First-principles data

(1 0 0)-oriented PtCa2 surface (No. 62) by r2SCAN meta-GGA -> γ_surf 0.69 J/m^2
(0001)-oriented HfInS2 surface (No. 160) by r2SCAN meta-GGA (remark: perhaps lowered by a distortion) -> γ_surf 0.17 J/m^2
(21-30)-oriented RhNi2Mg3La3 surface (No. 189), ISPIN = 1 by r2SCAN meta-GGA -> γ_surf 0.93 J/m^2
(01-11)-oriented Sc2O surface (No. 164) by r2SCAN+rVV10 -> γ_surf 1.28 J/m^2
(0001)-oriented Y7CaSi8Te24 surface (No. 149) by r2SCAN+rVV10 -> γ_surf 0.13 J/m^2
(0001)-oriented RhNa2F6 surface (No. 162) by r2SCAN meta-GGA -> γ_surf 0.36 J/m^2
(2 1 1)-oriented Cr3Si-type PtTi3 surface by r2SCAN meta-GGA -> γ_surf 2.18 J/m^2
(1 2 0)-oriented Ca4Ga6O14 surface (No. 42) by r2SCAN meta-GGA -> γ_surf 1.34 J/m^2
(3 1 0)-oriented Ag2Tb5Sb surface (No. 140) by r2SCAN+rVV10 -> γ_surf 1.23 J/m^2
Li10BaLa4Al4SiO20 (Cm), (010) surface by r2SCAN meta-GGA -> γ_surf 1.31 J/m^2
Ba3Sn(PF6)8 (Amm2), (013) surface by r2SCAN+rVV10 (remark: perhaps lowered by a distortion) -> γ_surf 0.27 J/m^2
ScPt5Ge (P4/mmm), (111) surface by r2SCAN meta-GGA -> γ_surf 1.94 J/m^2
PbHf7Zr8O32 (I-42m), (111) surface by r2SCAN meta-GGA -> γ_surf 1.30 J/m^2
(2 0 -1)-oriented germanium arsenide surface (No. 12) by r2SCAN meta-GGA -> γ_surf 0.04 J/m^2
LiFeIr3Al (P3m1), (01-11) surface by r2SCAN meta-GGA -> γ_surf 2.58 J/m^2
SnWO4 (Pnna), (121) surface by r2SCAN meta-GGA -> γ_surf 0.40 J/m^2
MnIn4ON4 (Cmc21), (010) surface by r2SCAN+rVV10 -> γ_surf 1.34 J/m^2
(20-21)-oriented AlZr2N MAX phase surface by r2SCAN+rVV10 -> γ_surf 1.96 J/m^2
(0 0 1)-oriented TiCrNaO4 surface (No. 62) by r2SCAN meta-GGA -> γ_surf 0.83 J/m^2
(0 1 0)-oriented Rh2BaSe4 surface (No. 59) by r2SCAN+rVV10 -> γ_surf 0.68 J/m^2
(11-22)-oriented Nb5Ge3B surface (No. 193) by r2SCAN meta-GGA -> γ_surf 2.15 J/m^2
(10-14)-oriented Ba5Ag2TeO14P2 surface (No. 166) by r2SCAN meta-GGA -> γ_surf 0.72 J/m^2
(1 1 0)-oriented Th2La2O7 surface (No. 227) by r2SCAN+rVV10 (remark: may be polar) -> γ_surf 1.05 J/m^2
RuPtGa3 (I4mm), (112) surface by r2SCAN meta-GGA -> γ_surf 1.19 J/m^2
(0001)-oriented C40 niobium digermanide surface by r2SCAN+rVV10 -> γ_surf 2.14 J/m^2
Lu5Si3C (P63/mcm), (20-21) surface by r2SCAN meta-GGA -> γ_surf 1.41 J/m^2
(1 0 0)-oriented CaO3 surface (No. 41) by r2SCAN+rVV10 -> γ_surf 0.78 J/m^2
(2 1 1)-oriented Cu3La3Sb4 surface (No. 220) by r2SCAN meta-GGA (remark: may be polar) -> γ_surf 1.02 J/m^2
(0 0 1)-oriented Sc2GdCs3O6 surface (No. 12) by r2SCAN meta-GGA -> γ_surf 0.12 J/m^2
(1 1 0)-oriented Al2Ir4Ta3Sb3 surface (No. 42) by r2SCAN+rVV10 (remark: perhaps lowered by a distortion) -> γ_surf 2.35 J/m^2
(2 1 1)-oriented Cu2CaO4 surface (No. 88) by r2SCAN+U -> γ_surf 1.39 J/m^2
(1 3 0)-oriented Ti5ScN4 surface (No. 47) by r2SCAN meta-GGA -> γ_surf 1.67 J/m^2